When an O atom (neighbours In at 2.08 Å (which has 5 O), In at 2.08 Å (5 O), In at 2.18 Å (5 O); 2.66 Å from the defect) at an O vacancy (charge +1; the missing O was bonded to 2 In and 2 Zn; nearest metals Zn at 1.9 Å, In at 2.1 Å, In at 2.4 Å, Ga at 3.0 Å and Zn at 3.4 Å) in InGaZnO4 in the amorphous phase is calculated with HSE06 on r²SCAN geometries (remark: not checked against measurements; a learned potential made the glass; it may ionize in a larger cell; this form is never the stable one in HSE06), the isotropic ¹⁷O hyperfine coupling is -48.1 MHz, the principal ¹⁷O hyperfine value (smallest in size) is -39.7 MHz, the principal ¹⁷O hyperfine value (middle in size) is -39.9 MHz and the principal ¹⁷O hyperfine value (largest in size) is -64.8 MHz. We ran r²SCAN ΔSCF on HSE06 geometries on a Si atom (bonded to 4 N at 1.69 to 1.77 Å; 5.4 Å into the amorphous Si3N4 from the interface) in a stack of (1-100) GaN capped with Si3N4 (remark: atoms' shifts narrowly missed their lab check; one small model of the interface; the frozen core made Si's shifts 12% too large in test molecules) and found that its core-level Si 2p binding-energy shift (relative to the mean line inside the amorphous Si3N4) is 0.05 eV. When hydrogen interstitial defect in amorphous In-Ga-Zn oxide of metal composition In:Ga:Zn = 2:1:3 (N = 162 atoms, sample 2) is calculated with HISS + transition-state theory with r²SCAN prefactors (remark: a learned potential made the glass; the activation energy is too high, to judge by measurements), the activation energy of the defect's diffusivity (charge +1, 100 to 400 °C) is 1.14 eV and the log10 of the diffusivity's Arrhenius prefactor in cm²/s (charge +1, 100 to 400 °C) is -1.0. We ran r²SCAN on an O atom (bonded to 3 Ga; 3.75 Å from the defect) at an O vacancy (charge +2; the missing O was bonded to 2 Ga and 1 Zn; nearest metals Ga at 2.0 Å, Zn at 2.4 Å, Ga at 2.9 Å, Ga at 3.0 Å and Ga at 3.1 Å) in Ga-Zn-O in the amorphous phase (Ga:Zn at. ratio 5:1) (remark: such values missed their lab check; a learned potential made the glass; includes a lasting rearrangement of the glass) and found that its quadrupole coupling C_Q of ¹⁷O is 5.86 MHz and its field-gradient asymmetry η is 0.40. We ran r²SCAN on Co substituting for Ga in GaN (gallium nitride) (total magnetic moment 4 μB for q = 0 and 3 μB for q = -1) (remark: such energies were too low in their lab check) and found that its vertical emission energy if radiative (electron capture at charge 0) is 0.69 eV, its vertical photoionization energy (electron release from charge -1) is 1.53 eV, its vertical emission energy if radiative (hole capture at charge -1) is 0.84 eV and its vertical photoionization energy (hole release from charge 0) is 1.68 eV. We ran RPBE//rev-vdW-DF2 on the reaction MoO2I2* + Al* → MoO2I* + AlI* on Mo(321) precovered with 5.4 Al per nm² (1.11 nm² cell) (remark: it may split as it lands) and found that its activation barrier from the separately adsorbed reactants is 0.14 eV. When the reaction BH3(g) → BH2* + H* (dissociative adsorption) at the two atoms of one dimer (bare Ge and bare Ge) on Cl-terminated Ge(001)-(2×1) except at the reaction site (periodic surface cell, 2.56 nm²) is calculated with RPBE//r²SCAN+rVV10 (remark: not checked against measurements; other bonds change too), the reaction energy (from the separated reactants to the product) is -0.94 eV. We ran PBEsol on S substituting for Cu in theta-copper dialuminide (#140) (remark: not checked against measurements) and found that its relaxation volume is 7.4 Å³, its slope of the formation energy with tensile biaxial strain in the (001) plane is 5 meV/%, its slope of the formation energy with tensile strain under uniaxial stress along [100] (minimum over orientations) is -3 meV/% and its slope of the formation energy with tensile strain under uniaxial stress along [100] (maximum over orientations) is 6 meV/%. When gaseous RuF3(OH) (name: trifluoro(hydroxo)ruthenium) is calculated with ωB97M-V//ωB97X-D3(BJ) (remark: not checked against measurements; a ground state's spin is unsure), the adiabatic ionization energy is 10.54 eV, the vertical electron affinity is 3.79 eV and the adiabatic electron affinity is 4.14 eV. We ran B2GP-PLYP-D3(BJ)//ωB97X-D3(BJ) on the gas-phase DEA channel Mo(C2H4)(CO)3 + e⁻ → Mo(CO)3⁻ + C2H4 (remark: not checked against measurements) and found that its thermochemical threshold energy at 0 K is 0.01 eV. We ran HSE06 + Boltzmann transport with a constant mean free path on MgIn3 (#221) (after r2SCAN structural relaxation) (remark: the same calculation in r2SCAN missed its lab check; the mean Hall coefficient's sign depends on the scattering that is assumed) and found that its ordinary weak-field Hall coefficient at 295 K (negative if electron-like) is 0.354 ×10⁻¹⁰ m³/C. We ran r²SCAN+rVV10//rev-vdW-DF2 on an adlayer of atomic Br on Si-terminated Mo3Si(110) (1.35 nm² cell) (remark: not checked against measurements; the surface itself rearranges; lies above a mixture of thinner and denser layers in rev-vdW-DF2) and found that its mean formation energy per adsorbate (9.6 per nm², against Br2(g)) is -1.44 eV. When FE HfO2(001) (Pca2_1) between Si-terminated WSi2(001) plates with no voltage across them (8 cation planes thick, tetragonal WSi2 strained to fit the film, abrupt single-domain model, polarization counted from cubic fluorite) is calculated with LDA on r²SCAN+rVV10 geometries (remark: not checked against measurements), the out-of-plane electric field in the film (negative if it opposes the polarization) is 3.4 MV/cm. We ran B3LYP-D4/C-PCM on the second transition state in the aqueous cleavage of the Ge-Ge bond of GeH2(GeH3)-GeH3 (a cluster model of germanium) by water (helped by NH3) (3 further explicit waters, etchant at 1 mol/L, direct path with no adduct; at this point: H transfer) and found that its Ge-Ge distance (bond to the leaving group) is 4.177 Å and its magnitude of the imaginary frequency is 1331 cm-1. When a free-standing 2.95 nm thick (110) film of RuAl (Pm-3m) (14 atomic layers, 300 K, current along [1-10]) is calculated with RPBE on rescaled r²SCAN geometries (remark: not checked against measurements; functionals differ widely on its moments), the ballistic conductance per width (Fermi level shifted by -0.2 eV) is 39.4 G₀/nm, the ballistic conductance per width (Fermi level shifted by -0.1 eV) is 37.7 G₀/nm, the ballistic conductance per width (Fermi level shifted by +0.1 eV) is 31.9 G₀/nm and the ballistic conductance per width (Fermi level shifted by +0.2 eV) is 27.7 G₀/nm. We ran ωB97M-V//ωB97X-D3(BJ) on the gas-phase electron-impact dissociative ionization e + BF3(NH3) → BF2(NH3)⁺ + F + 2e (remark: not checked against measurements; a structure keeps a stray imaginary mode) and found that its thermochemical threshold energy at 0 K is 12.66 eV.